Simulation summary

[HSE06 (partly with r2SCAN force constants) + T-matrix and Boltzmann transport] Ge (germanium), Li_{Ge} center, charge state -3, Li relaxed off-center, resembling an interstitial–vacancy pair, free-carrier scattering neglected (remark: the same calculation in r2SCAN missed its lab check on dopants that give free carriers; rough, as its electronic state depends on the k-points; rough, as an atom is too loosely held to be harmonic): lattice thermal conductivity at 300 K (1e17 defects/cm³) = 66.2 W/(m K), lattice thermal conductivity at 300 K (1e18 defects/cm³) = 64.1 W/(m K), lattice thermal conductivity at 300 K (1e19 defects/cm³) = 51.3 W/(m K), lattice thermal conductivity at 300 K (1e20 defects/cm³) = 24.6 W/(m K)
[r2SCAN+rVV10//rev-vdW-DF2] I-transfer step from adsorbed SiH2I2 to the Mo(110) surface, SiH2I2* → SiH2I* + I* (remark: the same calculation in rev-vdW-DF2 missed its lab check; it probably has a faster way to split; no saddle, as the path falls straight to the products; a reactant or product has no intact minimum; further bonds break past the saddle): energy of the proposed path's top relative to the gas-phase reactant = -4.26 eV
[HSE06-D3(BJ)//r2SCAN+rVV10] (2×1)-reconstructed Si(100) carrying one F on every dimer atom, etch step F2(g) → F (on a further Si and a further Si) + F (on a further Si), with the surface's Si-Si parted (the first reaction of F2 near the Si-Ge back bond of (*Ge)SiF3; once the site has reacted with 2 F2; Ge in place of two of the site's Si neighbours), periodic surface cell, 1.18 nm² in area (remark: not checked against measurements): adsorption energy before reaction (negative if bound) = -0.05 eV, reaction energy (from the separated reactants to the product) = -5.47 eV
[scalar-relativistic PBE0] an isolated pair of neutral Na and Mn atoms, lowest electronic state found, head-on collision, by centre-of-mass energy (remark: not checked against measurements): distance of closest approach (at 1000 eV) = 0.4134 Å, distance of closest approach (at 3000 eV) = 0.2655 Å